Simulation summary

crystal & symmetry & case & method & remark & absorption onset (α = 1 μm⁻¹) [eV] \\
\hline
CaCl$_6$MgRb$_2$ & I4/m, no. 87 & gap: HSE06, wavelength: 589, thickness: 500 & r²SCAN with independent particles and HSE06's gap, where absorption reaches 1 per μm & - & 7.01 \\
As$_6$Be$_4$Ca$_3$Zn$_2$ & P-3m1, no. 164 & gap: HSE06, wavelength: 589, thickness: 500 & r²SCAN+rVV10 with independent particles and HSE06's gap, where absorption reaches 1 per μm & by direct transitions alone, 1.39 eV above the indirect gap & 2.51 \\